Hf2VC3 (Immm)
functional: GGA-PBE
density of states within about 0.4 eV of the Fermi level: 0.345 states/eV per atom

monoclinic TaNbN2 (Pm)
functional: GGA-PBE
volume: 11.5 Å³ per atom

BiSb3Te4Se2, two-dimensional structure
functional: PET-OMat-S+D3(BJ) (machine-learned potential)
energy of mixing from BiSb3Te6 and BiSb3Se6 as such sheets: 12.49 meV/atom

trigonal HfNb2Zr3C3N3 (P31m)
functional: SevenNet-l3i5 (machine-learned potential)
shear modulus (Hill average): 134.2 GPa
Young's modulus (Hill average): 346.0 GPa
highest zone-centre vibration of the computed cell: 800.2 cm⁻¹
energy of mixing from HfZrCN and NbZrCN in the P3m1 structure: -11.38 meV/atom